Calculated properties

HSE06 with r2SCAN's spin-orbit shift run on monolayer WTeS stacked on monolayer WSTe (remark: unreliable, as it has next to no gap) finished: calculated bandgap of WSTe = 1.65 eV, calculated bandgap of WTeS = 1.65 eV
r2SCAN+rVV10 run on orthorhombic Cu2MgSiS4(110) grown on tetragonal SnO2(100) finished: work of separation = 0.567 J/m^2, shortest film–substrate distance = 1.93 Å, interface dipole potential step ΔV = -0.816 eV
hybrid DFT (HSE06) run on Mg3Ga2Se6 (C2, No. 5) finished: calculated direct band gap = 2.53 eV, calculated band gap in the presence of spin-orbit coupling = 2.46 eV
r2SCAN+rVV10 with HSE06 band edges run on cubic LiGa(110) contact to tetragonal ZnSnSb2(110) (remark: this method failed a lab check: a barrier's change between two metals on one substrate) finished: Schottky barrier to the conduction band = -0.0475 eV, Schottky barrier to the valence band = 0.410 eV
r2SCAN+rVV10 run on tetragonal WSi2(110) grown on tetragonal Ga2Te5(100) (remark: this method failed a lab check: work of separation) finished: work of separation = 1.36 J/m^2
r2SCAN+rVV10 run on cubic Cu(110) grown on rhombohedral KTbS2(10-14), lattice match 2 finished: shortest film–substrate distance = 2.29 Å, interface dipole potential step ΔV = 1.59 eV
r2SCAN+rVV10 run on tetragonal TiAl(101) grown on orthorhombic SrCaSn(001) finished: shortest film–substrate distance = 2.91 Å, interface dipole potential step ΔV = 1.79 eV
r2SCAN+rVV10 with HSE06 band edges run on ZrSeS on Mo0.5W0.5Se2 (remark: this method failed a lab check: barrier for holes) finished: valence band offset ΔEv (positive if lower in ZrSeS) = 0.754 eV